Crystal  Space group  System  Theory  Remark  Result
MgAl2O4 glass  -  one Ar atom, lowest-energy site in one cell, centered 2.45 Å from the nearest atom of the pristine glass, shortest contact Ar–Al 2.56 Å  PBE0-D3(BJ) on r2SCAN+rVV10 geometries  not checked against measurements; a learned potential made the glass  dissolution energy (referenced to the free gas, negative if favorable) 1.78 eV
wurtzite AlN  -  complex formed by substitutional Mg on the Al site and substitutional Mg on the Al site, charge -1, spin 1/2, about Cs symmetry, nucleus: Al with 4 N at 1.85 to 1.90 Å, 2.95 Å from the atom with the most spin  r2SCAN on HSE06 geometries  -  aluminum-27 nuclear quadrupole coupling eQV_zz/h -3.84 MHz; site spin magnetisation (Voronoi-cell integration) -0.005 electrons
α-SiO2 (quartz) (10-10) with 7.6 vicinal Si–OH per nm²  -  etch step (*O)3SiF + HCl(g) → (*O)2SiClF + *OH (HCl breaking the Si-O back bond), 1.31 nm² surface cell  transition-state theory on HSE06-D3(BJ)//r2SCAN+rVV10 with a CCSD(T) cluster correction  r2SCAN+rVV10 missed its lab check on barriers  log10(r/s⁻¹) for barrier crossing per vacant site from the gas at 1 Torr and 25 °C -30.4; log10(r/s⁻¹) for barrier crossing per vacant site from the gas at 1 Torr and 250 °C -16.6; log10(r/s⁻¹) for barrier crossing per vacant site from the gas at 1 Torr and 600 °C -9.1; common logarithm of the rate coefficient in s⁻¹ for crossing the barrier from the adsorbed state at 25 °C -28.1; common logarithm of the rate coefficient in s⁻¹ for crossing the barrier from the adsorbed state at 250 °C -11.0; common logarithm of the rate coefficient in s⁻¹ for crossing the barrier from the adsorbed state at 600 °C -1.9
wurtzite GaN  P63mc  interstitial Fe, charge +3, 5 unpaired electrons  HSE  -  Fe–N interatomic distance (3 closest N neighbours) 1.94 Å; radial force constant kr between Fe and each of its 3 nearest N neighbours 9.0 eV/Å²; Fe–Ga interatomic distance (3 closest Ga neighbours) 2.43 Å; radial force constant kr between Fe and each of its 3 nearest Ga neighbours 8.4 eV/Å²; 4th to 6th shortest Fe–Ga interatomic distance 2.53 Å; Fe–Ga stretching force constant for the 4th to 6th nearest Ga atoms 6.6 eV/Å²
C at the Σ3(111)[1-10] coherent twin boundary in fcc Ir  -  solute in interstitial positions, 5.21 per nm² of boundary area  PBEsol + Landauer transport  the same calculation in r2SCAN missed its lab check on pure metals' clean boundaries; the solute hardly binds there; the solute's site lies off the boundary plane; may not be converged  solute-induced increase in specific grain boundary resistance 0.162 fΩ m²; areal resistance 0.258 fΩ m²; 1 − T̄ (T̄ = mean electron transmission probability) 33.1 %; Landauer conductance per unit cross-sectional area 1.282 ×10¹⁵ S/m²
Ti5Si3 (titanium silicide)  P6_3/mcm  V_Si–Cl complex, Cl with 9 Ti and 2 Si neighbors, incl. vacancy formation, μ_Cl from HCl with H2 released, μ_Si from pure Si  r²SCAN  not checked against measurements  solution energy E_sol excluding zero-point energy 2.35 eV; ZPE-corrected solution energy 2.34 eV
amorphous InGaO_x (In/Ga = 1/5)  -  O vacancy holding one H (charge 0; as H on metal; the missing O was bonded to 3 Ga; nearest metals Ga at 1.8 Å, Ga at 2.1 Å, Ga at 2.1 Å, In at 3.2 Å and Ga at 3.4 Å)  HSE06 on r2SCAN geometries  not checked against measurements; a learned potential made the glass; it may ionize in a larger cell; this form is never the stable one in HSE06  rms width of the whole ESR spectrum from In, Ga and H hyperfine coupling 81.7 mT; square root of the second central moment of the full EPR spectrum due to In, Ga and H hyperfine interactions without the nucleus contributing most 21.9 mT; spin PR (fraction of the ~180-atom supercell) 0.039
CH2NH2* splitting into CH2* and NH2* on the (110) facet of D0₂₃-ZrAl3, Al-terminated  -  -  RPBE//rev-vdW-DF2  -  Ea from the adsorbed reactant 1.62 eV
WC (tungsten carbide)  P-6m2  WC-type, [0001] tension under a constant hydrostatic tensile stress of 2 GPa, other stress components relaxed, stress and strain relative to the hydrostatic state  r²SCAN  past the first instability in r2SCAN  transverse strain perpendicular to the loading direction and to [2-1-10] at 27.5% tensile strain -3.8 %; transverse strain perpendicular to the loading direction and to [2-1-10] at 30% tensile strain -4.2 %; transverse strain perpendicular to the loading direction and to [2-1-10] at 32.5% tensile strain -4.6 %; transverse strain perpendicular to the loading direction and to [2-1-10] at 35% tensile strain -5.0 %
Be migration in bulk fcc Rh  -  -  RPBE  the same calculation in r2SCAN missed its lab check  Qd, including any defect formation 2.78 eV
a-InGaZnO (In:Ga:Zn = 1:4:1)  -  Ga atom (bonded to 4 O; 2.21 Å from the defect) at an O vacancy (charge 0; the missing O was bonded to 3 Ga; nearest metals Ga at 2.2 Å, Ga at 2.3 Å, Ga at 2.3 Å, Zn at 2.8 Å and Ga at 3.1 Å)  LAK on r2SCAN geometries  such values missed their lab check; a learned potential made the glass; includes a lasting rearrangement of the glass  ⁷¹Ga C_Q 24.8 MHz
the aqueous oxidation of the Si-Si bond of Si(SiH3)(OH)2-SiH3 (a cluster model of silicon) by ClO⁻  -  3 further explicit waters, etchant at 1 mol/L, one-step oxidation  ωB97M-V/C-PCM//B3LYP-D4  this method missed its lab check; the change with temperature is unreliable; only the oxidant's O transfer was searched, and its Cl transfer may be much faster  log10 of the per-bond transition state theory rate in s⁻¹ at 80 °C in 1 M etchant 5.7
o-HfO2  Pca2_1  complex formed by an O-site vacancy and substitutional F on the O site, charge 0, spin 1/2, on the O site with 3 Hf at a mean 2.10 Å and the O site with 4 Hf at a mean 2.18 Å, about C1 symmetry, nucleus: F with 3 Hf at 2.13 to 2.33 Å, part of the defect, 2.33 Å from the atom with the most spin  HSE  the electron may be partly the host's own; in a test radical the isotropic part was over 25% off the all-electron value  ¹⁹F isotropic hyperfine interaction A_iso 157 MHz; ¹⁹F dipolar hyperfine coupling T (A∥ = A_iso + 2T) 21.1 MHz
gas-phase addition of Si2H6 to MoOCl3 to form Mo(SiH3O)(SiH3)Cl3  -  -  PBE0-D3(BJ)//ωB97X-D3(BJ)  not checked against measurements  ΔH_rxn at 298 K -54.2 kJ/mol
P atom inserted into amorphous Ru50Ti50  -  starting positions at the largest voids, after relaxation, mean over sites  RPBE on r2SCAN geometries  the same calculation in r2SCAN missed its lab check; a learned potential made the glass; the glass settled further at some sites; single hops understate the barrier to diffusion  lowest hopping barrier (single jump) 0.89 eV
OH-terminated amorphous InGaZnO4 (6.9 OH nm⁻²)  -  F atom (in a molecule with no bond to the surface; bonded to Xe; accepting an H bond from O; one of 2 alike) of intact adsorbed XeF2, areal coverage of 0.86 per square nanometer  HSE06 ΔSCF on r2SCAN+rVV10 geometries  not checked against measurements; one small patch, and a learned potential made the glass; the surface is metastable, as it has a lower form; at best metastable, as a reacted form is lower; less sure, as electrons probably drifted into a level that the hole pulls down; a charge-transfer final state, so the main line may lie higher  F 1s XPS chemical shift referenced to the F atom bonded to Xe in the free XeF2 molecule -1.19 eV
layered hexagonal phase of AlN containing strontium at 4.17% and hafnium at 4.17% of the cation sites, constrained to stay flat  -  fully relaxed, single Al44Sr2Hf2N48 SQS  LDA  not checked against measurements  a-axis lattice constant 3.332 Å; unit-cell parameter c 4.198 Å
amorphous Ga-Zn oxide (Ga:Zn = 1:2)  -  O atom (bonded to 1 Ga and 3 Zn; 3.98 Å from the defect) at an O vacancy (charge +2; the missing O was bonded to 4 Zn; nearest metals Zn at 2.2 Å, Zn at 2.6 Å, Zn at 2.8 Å, Ga at 3.1 Å and Zn at 3.3 Å)  r²SCAN  not checked against measurements; a learned potential made the glass; includes a lasting rearrangement of the glass; without the cell's charged background, about 0.2 eV higher per unit of positive charge; with the core hole its sign may differ  O 1s binding energy shift in the initial-state approximation, relative to the O mean in the pristine film -0.22 eV; initial-state ΔBE(O 1s) vs. the same atom without the defect 0.11 eV
amorphous HfO2 on amorphous In2O3  -  In atom (bonded to 5 O at 2.08 to 2.21 Å and 1 N at 2.27 Å; bonded to the added N; 3.4 Å into the amorphous In2O3 from the interface) at an O vacancy with added N (charge +5; 1.6 Å into the amorphous In2O3 from the interface) in a stack  HSE  one small model of the interface; includes a wider rearrangement of the stack; atoms move off their sites  ground-state intrinsic atomic orbital (IAO) charge on the indium atom 1.22 e
silicon nitride wet-etch step in which water, aided by NH3, cleaves the Si-N bond of the model cluster Si(NHSiH3)(NH2)2-NHSiH3 in aqueous solution  -  with 3 extra explicit water molecules and 1 M etchant, via an associative route  PBE0-D3(BJ)/SMD//B3LYP-D4  this method missed its lab check  free energy of the pre-reaction complex with respect to the isolated reactants at 25 °C 16.8 kJ/mol; G_rel of the Si–O bond-forming, H-transfer transition state TS1 (25 °C, zero at separated reactants) 59.6 kJ/mol; free energy of intermediate 1 (adduct) at 25 °C with respect to the separated reactants 58.5 kJ/mol; Gibbs free energy of the second intermediate (adduct) relative to the separated reactants at 25 °C 2.3 kJ/mol; free energy of the third transition state (2 hydrogen transfers) relative to the isolated reactants at 25 °C 43.3 kJ/mol; ΔG(INT3, adduct) vs. separated reactants at 25 °C 29.7 kJ/mol
Si2Cl6 adsorbed on Si-terminated C54-TiSi2(111) precovered with 8.8 Cl per nm²  -  1.36 nm² cell  optB88-vdW//rev-vdW-DF2  the same calculation in rev-vdW-DF2 missed its lab check on clean surfaces; the surface itself rearranges; the layer rearranges into a lower form than its reference; the layer has a lower arrangement that the search missed; the search may have missed a lower arrangement of the layer; may include a further rebuilding of the surface  ΔE_ads (negative for stable adsorption) -0.65 eV; change in E_ads with respect to the pristine surface (positive = less strongly bound) -0.01 eV
Ru at the coincidence interface of Cu(111) with O-terminated α-Al2O3(0001)  -  one solute atom per 0.72 nm², matched at 13:4 surface cells, rotated by 13.9°, Al2O3 strained by -4.2% and -4.2%  GGA-PBEsol  the same calculation in r2SCAN missed its lab check; an idealized interface, with no sites tried inside the Al2O3; may depend strongly on the coverage; the conductor would break within itself first; the fracture surfaces are metastable; the bare oxygen-rich face may have a lower form  ΔW_sep per solute atom (Rice-Wang), solute on the Cu fracture surface, negative for embrittlement 0.88 eV
aqueous cleavage of the Ti-N bond of Ti(OOH)(OH)2-NHTi(OH)3 (a cluster model of titanium nitride in peroxide) by water  -  hydrolysis in pure water, 3 additional explicit water molecules  ωB97M-V/C-PCM//B3LYP-D4  this method missed its lab check; includes the metal's uptake of water; the metal may hold too few waters; forms with a further bridge, which can be much lower, were left out  free energy of the pre-reaction complex with respect to the isolated reactants at 25 °C -23.0 kJ/mol; ΔG(TS) relative to separated reactants (Ti–N bond breaking, H transfer, 25 °C) 0.8 kJ/mol; relative Gibbs energy of the post-reaction complex (25 °C, separated reactants as zero) -95.9 kJ/mol
Ru(0001) with one hcp-bound O atom per four top-layer Ru atoms (2×2 periodicity)  -  O atom (bonded to C, and to Ru of the surface; one of 3 alike) of intact adsorbed Co(CO)3(NO), areal coverage of 0.99 per square nanometer  r2SCAN+rVV10  -  d(O–C) 1.23 Å; O–Ru bond length to the surface 2.18 Å; height relative to the topmost heavy atom of the surface before adsorption 0.9 Å